Calculations on Ti5VC3 [C2/m] with r2SCAN meta-GGA yield a formation energy of -0.69 eV per atom.

With r2SCAN meta-GGA, we obtain for the zirconium titanium nitride ZrTi3N4 [Cmmm] a formation energy of -1.90 eV per atom.

With r2SCAN meta-GGA, we obtain for the praseodymium iridium silicide PrIr2Si [I41/amd] a formation energy of -1.05 eV per atom.

With r2SCAN+rVV10, we obtain for Ge3F8 [P21/c] a formation energy of -2.42 eV per atom.

Calculations on the calcium ruthenium aluminum boride CaRu2Al2B [P4/mmm] with r2SCAN meta-GGA yield a formation energy of -0.55 eV per atom.

Calculations on the lanthanum iron silicide LaFe2Si2 [I4/mmm] with r2SCAN meta-GGA yield a formation energy of -0.48 eV per atom.

Calculations on NaSH [P21/m] with r2SCAN+rVV10 yield a formation energy of -0.82 eV per atom. When NaSH (R-3m) is measured, the formation enthalpy is -0.8205 eV/atom.

With r2SCAN meta-GGA, we obtain for the strontium bismuth iodide Sr8Bi5I [I-4] a formation energy of -1.24 eV per atom.

Calculations on the Fe-Co-Al compound FeCoAl2 [P4/mmm] with r2SCAN meta-GGA yield a formation energy of -0.35 eV per atom.

Calculations on the scandium bismuth selenide Sc2BiSe [P63/mmc] with r2SCAN+rVV10 yield a formation energy of -1.34 eV per atom.

With r2SCAN meta-GGA, we obtain for the Zr-Co-Ga compound ZrCo4Ga3 [R-3m] a formation energy of -0.27 eV per atom.

Calculations on the praseodymium rhodium germanide PrRh2Ge2 [I4/mmm] with r2SCAN meta-GGA yield a formation energy of -0.95 eV per atom.

Calculations on the Pa-Sc compound PaSc3 [P63/mmc] (no spin) with r2SCAN meta-GGA yield a formation energy of 0.20 eV per atom.

Calculations on the Y-Mg-Al compound Y5MgAl3 [P63/mcm] with r2SCAN meta-GGA yield a formation energy of -0.34 eV per atom.

Calculations on Nb2Se2S [P21/m] with r2SCAN meta-GGA yield a formation energy of -1.10 eV per atom.

With DFT-LDA, we obtain for Zr3C2N [P-3m1] a formation energy of -1.37 eV per atom.

Calculations on the Ag-Pb compound AgPb2 [I4/mcm] (no spin) with r2SCAN meta-GGA yield a formation energy of 0.02 eV per atom.

Calculations on LaC2IO6 [C2/c] with r2SCAN+rVV10 yield a formation energy of -1.86 eV per atom.

With r2SCAN meta-GGA, we obtain for Cd2SnGeP4 [I-4] a formation energy of -0.17 eV per atom.

With r2SCAN+D4, we obtain for the tantalum niobium sulfide Ta2NbS6 [C2/m] a formation energy of -1.20 eV per atom.

With r2SCAN meta-GGA, we obtain for the scandium molybdenum nitride ScMoN2 [Pnma] a formation energy of -1.36 eV per atom.

Calculations on Mo4Cr3 [I4/mmm] with r2SCAN meta-GGA yield a formation energy of 0.14 eV per atom.

With r2SCAN+rVV10, we obtain for the copper beryllium gallium selenide CuBe2GaSe4 [I-42m] a formation energy of -0.73 eV per atom.

With r2SCANh, we obtain for LiAg7Hf4(PO4)8 [P1] a formation energy of -2.37 eV per atom.